{"compound": "MoB (molybdenum monoboride)", "system": "slab model of the (100) surface, thickness ≈ 8 Å", "method": "optB86b-vdW", "E_vac − EF [eV]": 4.58}
{"compound": "cubic HfRuRhIn", "space_group": "F-43m", "system": "Ga_In defect, 1 in every 8 substituted", "method": "PBEsol", "substitution energy [eV]": -0.54}
{"compound": "Mg2Rh3Si", "space_group": "Cmmm", "system": "(010) surface, 12.7 Å film", "method": "optB88-vdW", "density of states within about 0.2 eV of the Fermi energy [states/eV per atom]": 0.373}
{"compound": "monoclinic SrSn4", "space_group": "C2/c", "system": "Pb_Sn defect (11-fold site), 1 in every 24 substituted", "method": "LDA", "remark": "doubtful: it includes the strain energy of another functional's geometry", "substitution energy [eV]": 0.12}
{"compound": "hexagonal ScNi3Ga2(10-10) surface", "space_group": "P63/mmc", "system": "d_slab = 3.5 Å", "method": "HSE06", "remark": "doubtful: it includes the strain energy of another functional's geometry", "surface energy [J/m^2]": 1.90}
{"compound": "cubic PdTl2Cl6(111) surface", "space_group": "Fm-3m", "system": "d_slab = 11.2 Å", "method": "rev-vdW-DF2", "remark": "doubtful: it includes the strain energy of another functional's geometry", "surface energy [J/m^2]": 0.16}
{"compound": "rhombohedral ZrSn2Se6", "space_group": "R-3", "method": "rVV10", "remark": "doubtful: it relaxed to a cell whose proportions differ from the given one's by over 8%", "enthalpy of formation [eV/atom]": -0.57}
{"compound": "tetragonal Sr2PtCd3Ga4", "space_group": "P-4m2", "method": "LDA", "density of states within about 0.4 eV of the Fermi energy [states/eV per atom]": 0.438}